DFT results

According to RPA@PBEsol, NbZr₂ in P6/mmm (remark: doubtful: it includes the strain energy of another functional's geometry) has a heat of formation of 0.18 eV atom⁻¹.
At the hybrid DFT (HSE06) level, SrNiGeN in P4/nmm (remark: doubtful: it includes the strain energy of another functional's geometry) shows a heat of formation of -0.55 eV atom⁻¹.
According to DFT (PBEsol), Al₅Sb₃O₃ in Pmm2 has a heat of formation of -1.08 eV atom⁻¹.
At the LAK level, Mg2SeTe in R-3m shows a heat of formation of -1.01 eV atom⁻¹.
At the DFT (r2SCAN) level, Mg₃Cd₃S₄Se₂ in P4mm shows a heat of formation of -1.13 eV atom⁻¹.
According to LDA+SOC, Ca₂RhSi in Amm2 (remark: doubtful: it includes the strain energy of another functional's geometry) has a heat of formation of -0.58 eV atom⁻¹.
At the SevenNet-l3i5 (machine-learned potential) level, Cs3Br2Cl in Cmcm shows a heat of formation of -1.91 eV atom⁻¹.
According to SevenNet-0 (machine-learned potential), CaGa2SiP2N2 in Fmm2 has a heat of formation of -0.53 eV atom⁻¹.
At the optB88-vdW level, ZrTaSn in P4/nmm shows a heat of formation of -0.31 eV atom⁻¹.
According to DFT (PBEsol), Ta₃NbAs₄Se₄ in Pm has a heat of formation of -0.45 eV atom⁻¹.
According to PET-OMat-S (machine-learned potential), Zr₂AuAg in P4/mmm has a heat of formation of -0.27 eV atom⁻¹.
According to PET-OMat-S+D3(BJ) (machine-learned potential), Li₃SbS₄ in I4̄2m has a heat of formation of -0.96 eV atom⁻¹.
According to DFT-LDA, ZnHfN₂ in R3̄m (remark: doubtful: it includes the strain energy of another functional's geometry) has a heat of formation of -1.16 eV atom⁻¹.
According to DFT (PBEsol), Ga₄P₂AsSb in P4̄m2 has a heat of formation of -0.27 eV atom⁻¹.
According to SevenNet-0+D3(BJ) (machine-learned potential), CaMgSeS in Amm2 has a heat of formation of -1.71 eV atom⁻¹.
According to PET-OMat-S (machine-learned potential), NaBaCaAgBr₆ in R3 has a heat of formation of -1.76 eV atom⁻¹.
At the r2SCAN+rVV10 level, Ta₅Nb in P4/mmm shows a heat of formation of 0.00 eV atom⁻¹.
At the DFT (r2SCAN) level, HfTiInAl in P4mm shows a heat of formation of -0.34 eV atom⁻¹.
At the PET-OMat-S (machine-learned potential) level, TaTi₂Mo₉ in Immm shows a heat of formation of -0.11 eV atom⁻¹.
According to RPA@r2SCAN, TiSiO₄ in F4̄3m has a heat of formation of -3.00 eV atom⁻¹.
At the DFT (r2SCAN) level, RuIn₂ in Fddd shows a heat of formation of -0.02 eV atom⁻¹.
At the DFT (PBEsol) level, Mg2SnO4 in Cmc21 shows a heat of formation of -2.26 eV atom⁻¹.
According to DFT (PBEsol), LaZn2Ge2 in P-3m1 has a heat of formation of -0.39 eV atom⁻¹.
At the DFT (PBEsol) level, Ba₂Al₃GaO₈ in P1 shows a heat of formation of -2.88 eV atom⁻¹.
According to PET-MAD-S 1.6 (machine-learned potential), MgPbSeS in P1 has a heat of formation of -1.07 eV atom⁻¹.
At the hybrid DFT (HSE06) level, HfNbCN in Pmma (remark: doubtful: it includes the strain energy of another functional's geometry) shows a heat of formation of -1.04 eV atom⁻¹.
At the MACE-MPA-0 (machine-learned potential) level, LaIr2Zn2B in P4/mmm shows a heat of formation of -0.56 eV atom⁻¹.
According to hybrid DFT (HSE06), TaCu₂Al in P4/mmm has a heat of formation of -0.09 eV atom⁻¹.
According to DFT (PBEsol), Sn₅SSe₃Te in I4mm has a heat of formation of -0.39 eV atom⁻¹.
At the PET-OMat-S (machine-learned potential) level, V5MoN6 in P-62m shows a heat of formation of -1.13 eV atom⁻¹.
According to r2SCAN+SOC, Zr₃CuAl₃Si₂ in P6̄2m (remark: doubtful: it includes the strain energy of another functional's geometry) has a heat of formation of -0.68 eV atom⁻¹.
According to SOGGA11, LaGe₅ in Immm has a heat of formation of -0.45 eV atom⁻¹.